DFT results

Task: estimate the ωB97X-D3(BJ) result for the transition state of the gas-phase oxidative addition RhCp(CO) + CH4 → RhH(CH3)Cp(CO) (singlet path, step 2 of 2).
Answer: C-H distance (bond that the reaction breaks) 1.49 Å, C-H Mayer bond order (bond that the reaction breaks) 0.37, Rh-C distance (bond that the reaction forms) 2.17 Å, Rh-C Mayer bond order (bond that the reaction forms) 0.66, Rh-H distance (bond that the reaction forms) 1.57 Å and Rh-H Mayer bond order (bond that the reaction forms) 0.61

Task: estimate the PBE0-D3(BJ) result for gaseous SiBr(CH3)3.
Answer: C-H distance 1.09 Å, Si-C distance 1.86 Å and Si-Br distance 2.25 Å

Q: What does ωB97X-D3(BJ) give for gaseous CHI2⁺ (singlet, cation of: diiodomethyl radical)?
A: The C-H distance is 1.088 Å, the C-I distance (center to ligand) is 1.969 Å, the H-C-I angle is 117 degrees and the I-C-I angle is 126 degrees.

Task: estimate the ωB97X-D3(BJ) result for the gas-phase abstraction Ru(CH2CHCHCH2)(PhEt) + CH3 → Ru(cyclo[C(CHCH3)CHCHCHCHCH])(CH2CHCHCH2) + CH4 (PhEt: ethylbenzene).
Answer: C-H distance (reacting bond in the first reactant) 1.10 Å, C-H Mayer bond order (reacting bond in the first reactant) 0.94, Hirshfeld charge on the Ru in the first reactant 0.32 e and Hirshfeld charge on the C at the reaction site in the first reactant -0.07 e

Task: estimate the ωB97X-D3(BJ) result for the gas-phase abstraction Ir(acac)(CO)2 + H → Ir(CH3C(O)CHC(CH2)O)(CO)2 + H2 (acac: acetylacetonate).
Answer: C-H distance (reacting bond in the first reactant) 1.10 Å, C-H Mayer bond order (reacting bond in the first reactant) 0.95, Hirshfeld charge on the Ir in the first reactant 0.09 e and Hirshfeld charge on the C at the reaction site in the first reactant -0.11 e

Q: What does ωB97X-D3(BJ) give for the gas-phase abstraction Ir(EtCp)(cod) + H → Ir(cyclo[CH2CH2CHCHCH2CHCHCH])(EtCp) + H2 (cod: 1,5-cyclooctadiene)?
A: The C-H distance (reacting bond in the first reactant) is 1.10 Å, the C-H Mayer bond order (reacting bond in the first reactant) is 0.94, the Hirshfeld charge on the Ir in the first reactant is 0.19 e and the Hirshfeld charge on the C at the reaction site in the first reactant is -0.08 e.

Q: What does PBE0-D3(BJ) give for gaseous CH3CN?
A: The C-H distance is 1.09 Å, the C-C distance is 1.45 Å and the C-N distance is 1.15 Å.

Q: What does ωB97X-D3(BJ) give for the reactant complex of the gas-phase abstraction Ni(acac)2 + CH3 → Ni(CH3C(O)CHC(CH2)O)(acac) + CH4 (quartet; acac: acetylacetonate)?
A: The C-H distance (bond that the reaction breaks) is 1.10 Å, the C-H Mayer bond order (bond that the reaction breaks) is 0.95, the C-H distance (bond that the reaction forms) is 2.87 Å and the C-H Mayer bond order (bond that the reaction forms) is 0.02.

Q: What does ωB97X-D3(BJ) give for the transition state of the gas-phase oxidative addition Ru(dmbd)(CO)2 + CH4 → RuH(dmbd)(CH3)(CO)2 (singlet path, step 1 of 2; dmbd: 2,3-dimethylbutadiene)?
A: The C-H distance (bond that the reaction breaks) is 1.10 Å, the C-H Mayer bond order (bond that the reaction breaks) is 0.98, the Ru-C distance (bond that the reaction forms) is 3.73 Å, the Ru-C Mayer bond order (bond that the reaction forms) is 0.03, the Ru-H distance (bond that the reaction forms) is 2.81 Å and the Ru-H Mayer bond order (bond that the reaction forms) is 0.04.

Task: estimate the ωB97X-D3(BJ) result for the reactant complex of the gas-phase abstraction Al(CH3CH(CH3)O)(CH3)2 + CH3 → Al(CH3CH(CH3)O)(CH2)(CH3) + CH4 (doublet).
Answer: C-H distance (bond that the reaction breaks) 1.10 Å, C-H Mayer bond order (bond that the reaction breaks) 0.93, C-H distance (bond that the reaction forms) 3.38 Å and C-H Mayer bond order (bond that the reaction forms) 0.00

Q: What does ωB97X-D3(BJ) give for the In(CH3)3 + Cl → In(CH2)(CH3)2 + HCl abstraction transition state in the gas phase (doublet path)?
A: The C-H distance (breaking bond) is 1.81 Å, the C-H Mayer bond order (breaking bond) is 0.18, the Cl-H distance (forming bond) is 1.35 Å and the Cl-H Mayer bond order (forming bond) is 0.79.

Q: What does ωB97X-D3(BJ) give for the gas-phase abstraction Ni(acac)2 + Cl → Ni(CH3C(O)CHC(CH2)O)(acac) + HCl (acac: acetylacetonate) (remark: a ground state's spin is unsure)?
A: The C-H distance (reacting bond in the first reactant) is 1.10 Å, the C-H Mayer bond order (reacting bond in the first reactant) is 0.96, the Hirshfeld charge on the Ni in the first reactant is 0.42 e and the Hirshfeld charge on the C at the reaction site in the first reactant is -0.12 e.

Task: estimate the ωB97X-D3(BJ) result for the gas-phase abstraction Al(N(CH3)2)3 + OH → Al(CH3NCH2)(N(CH3)2)2 + H2O.
Answer: C-H distance (reacting bond in the first reactant) 1.11 Å, C-H Mayer bond order (reacting bond in the first reactant) 0.95, Hirshfeld charge on the Al in the first reactant 0.58 e and Hirshfeld charge on the C at the reaction site in the first reactant -0.07 e

Task: estimate the ωB97X-D3(BJ) result for the gas-phase abstraction Rh(Me-amd)(CO)2 + OH → Rh(CH3NC(CH2)NCH3)(CO)2 + H2O (Me-amd: N,N'-dimethylacetamidinate).
Answer: C-H distance (reacting bond in the first reactant) 1.10 Å, C-H Mayer bond order (reacting bond in the first reactant) 0.94, Hirshfeld charge on the Rh in the first reactant 0.22 e and Hirshfeld charge on the C at the reaction site in the first reactant -0.10 e